DFT results

According to PBE, BaSrTi2O6 (BST50) (P4/mmm) (+1.5% strain along the [001] axis, no transverse cell relaxation) has an energy relative to the unstrained structure of 2.248 meV per atom and a uniaxial stress (tension positive) of 4.082 GPa. According to PBEsol, ordered Hf0.5Zr0.5O2 (Pmmn) ((001) biaxial strain, ε = -1.5%) has an energy relative to the unstrained structure of 9.782 meV per atom and a direction-averaged in-plane stress σip (positive for tension) of -9.331 GPa.